Computed values

Within DFT-HSE06, a Hf_Sc center (site 2 of 2) in hexagonal Sc4ZnC2Bi (P-6m2, No. 187) (sublattice concentration 1/16) (remark: doubtful: it includes the strain energy of another functional's geometry) is found to have a ΔE_sub of -0.14 eV.
Within DFT-PBEsol, Sn substituting for Hf in HfSiO4 (I41/amd) (1 in 6) is found to have a ΔE_sub of 6.69 eV.
Within PET-MAD-S 1.6 (machine-learned potential), Bi substituting for Ge in LaRh6Ge3As (P-6m2) (1 in 9) is found to have a ΔE_sub of 1.79 eV.
Within DFT-r2SCAN, a Ni_Si center in elemental silicon-III (sublattice concentration 1/64) is found to have a ΔE_sub of 0.65 eV.
Cl substituting for O (site 4 of 4) in RbSO4F (P-1) (1 in 16) was studied in DFT-PBEsol, where its ΔE_sub equals 0.44 eV.
A Sn_Ti center in cubic titanium trialuminide (sublattice concentration 1/8) was studied in MACE-MPA-0 (machine-learned potential), where its ΔE_sub equals 3.25 eV.
Within DFT-r2SCAN, a Pb_Ag center (4-fold site) in tetragonal Ag6GeSO8 (I4_1/amd, No. 141) (sublattice concentration 1/12) is found to have a ΔE_sub of -1.39 eV.
Ga substituting for B in HfV2B6 (P-31m) (1 in 18) was studied in DFT-PBEsol, where its ΔE_sub equals 3.97 eV.
Within WC, substitutional vanadium on the W site in tetragonal WAl2O6 (P4_2/mnm, No. 136) (sublattice concentration 1/4) (remark: doubtful: it includes the strain energy of another functional's geometry) is found to have a ΔE_sub of 1.97 eV.
Within PET-OMAD-S (machine-learned potential), a Pb_Ir center in B2 AlIr (sublattice concentration 1/16) is found to have a ΔE_sub of 5.10 eV.
Within DFT-HSE06, a Ca_Ba center (5-fold site) in tetragonal YBa2O3F (P4/nmm, No. 129) (sublattice concentration 1/8) (remark: doubtful: it includes the strain energy of another functional's geometry) is found to have a ΔE_sub of 0.31 eV.
Within r2SCAN+SOC, a Ga_Cd center (site 1 of 3) in orthorhombic ZnCd6S7 (F222, No. 22) (sublattice concentration 1/12) is found to have a ΔE_sub of 1.19 eV.
Within r2SCAN+rVV10, a P_O center (3-fold site) in rhombohedral SnPbLa2O6 (R3, No. 146) (sublattice concentration 1/24) is found to have a ΔE_sub of 4.90 eV.
Within r2SCAN+D3(BJ)-ATM, an Ag_V center in D022 vanadium trialuminide (sublattice concentration 1/9) is found to have a ΔE_sub of 2.38 eV.
A Pb_Ga center in hexagonal Ga2RuHf6 (P-62m, No. 189) (sublattice concentration 1/6) was studied in DFT-PBEsol, where its ΔE_sub equals 0.81 eV.
Pb substituting for Ag (5-fold site) in Ag2Cr2O7 (P-1) (1 in 8) was studied in DFT-r2SCAN (remark: doubtful), where its ΔE_sub equals -1.75 eV.
An In_Zn center in cubic ZnNiAs (F-43m, No. 216) (sublattice concentration 1/8) was studied in MS-PBEl (remark: doubtful: it includes the strain energy of another functional's geometry), where its ΔE_sub equals 0.32 eV.
A Te_S center in monoclinic HgAg2SiSSe3 (Cm, No. 8) (sublattice concentration 1/4) was studied in DFT-r2SCAN, where its ΔE_sub equals 0.77 eV.
Within DFT-HSE06, a Cd_Al center in β-dialuminium titanium pentaoxide (sublattice concentration 1/12) (remark: doubtful: it includes the strain energy of another functional's geometry) is found to have a ΔE_sub of 8.49 eV.
Within MACE-MPA-0 (machine-learned potential), Al substituting for Fe (site 1 of 3) in Ti4Fe3Pd (P4/mmm) (1 in 12) is found to have a ΔE_sub of 0.36 eV.
Fe substituting for Zn in Cu2ZnSiSe4 (Pmn21) (1 in 4) was studied in r2SCAN+rVV10 (remark: doubtful: it includes the strain energy of another functional's geometry), where its ΔE_sub equals 1.00 eV.
Within r2SCAN+D3(BJ), a Zr_Sn center in chalcopyrite zinc tin diarsenide (I-42d, No. 122) (sublattice concentration 1/8) (remark: doubtful: it includes the strain energy of another functional's geometry) is found to have a ΔE_sub of -0.65 eV.
Te substituting for Sb in In2Al2As3Sb (P3m1) (1 in 4) was studied in r2SCAN+D3(BJ)-ATM+SOC (remark: doubtful: it includes the strain energy of another functional's geometry), where its ΔE_sub equals 0.40 eV.
Within DFT-r2SCAN, In substituting for Ge in ZnGeSn2O6 (R3) (1 in 4) (remark: doubtful) is found to have a ΔE_sub of -1.96 eV.
Within SevenNet-0 (machine-learned potential), Zr substituting for Hf (site 2 of 4) in Hf4S3Se4Te (P3m1) (1 in 12) (remark: doubtful: it includes the strain energy of another functional's geometry) is found to have a ΔE_sub of 0.16 eV.
A Ga_Zn center (6-fold site) in rhombohedral SnZn8Au6 (R-3, No. 148) (sublattice concentration 1/16) was studied in vdW-DF (remark: doubtful: it includes the strain energy of another functional's geometry), where its ΔE_sub equals 0.07 eV.
An As_Bi center in tetradymite-type Bi2Te2Se (R-3m, No. 166) (sublattice concentration 1/14) was studied in r2SCAN+D3(BJ), where its ΔE_sub equals 0.86 eV.
Within r2SCAN+rVV10, a Ru_Co center in hexagonal Co3Si (P6_3/mmc, No. 194) (sublattice concentration 1/18) is found to have a ΔE_sub of 0.23 eV.
A B_C center (next to 3 Mo and 3 Zr) in triclinic Mo2Zr2C3 (P-1, No. 2) (sublattice concentration 1/15) was studied in DFT-PBEsol, where its ΔE_sub equals 0.40 eV.
An Au_Sn center in monoclinic GaSnF5 (C2/c, No. 15) (sublattice concentration 1/4) was studied in DFT-r2SCAN (remark: doubtful: it includes the strain energy of another functional's geometry), where its ΔE_sub equals 5.00 eV.
Within DFT (LDA), a K_Ba center in orthorhombic barium zirconium oxide (BaZrO3) (Imma, No. 74) (sublattice concentration 1/8) (remark: doubtful: it includes the strain energy of another functional's geometry) is found to have a ΔE_sub of 4.52 eV.
A Ga_Pd center in 1T-palladium ditelluride (sublattice concentration 1/9) was studied in AM05 (remark: doubtful: it includes the strain energy of another functional's geometry), where its ΔE_sub equals 0.74 eV.